First-principles data

URh2Ge2 (#139) (+2.4% uniaxial strain along [100]) was studied in r²SCAN, where its cell volume per atom equals 18 Å^3/atom.